compound, symmetry, system, theory, remark, "defect–dislocation interaction energy, attraction counted as positive, Fermi energy 0.1 eV above the valence band edge [eV]", "defect–dislocation interaction energy, attraction counted as positive, Fermi energy 0.98 eV above the valence band edge [eV]"
Si, Fd-3m, "interstitial Cr at the 90° Shockley partial, Burgers vector 1/6⟨112⟩, line along ⟨110⟩, glide plane (111), core structure: glide set, with the single-period reconstruction, one defect per 15.4 Å of line", HSE06 on r2SCAN geometries, "the same calculation in r2SCAN missed its lab check; the clean core has a lower form, which was corrected for", 0.47, 0.61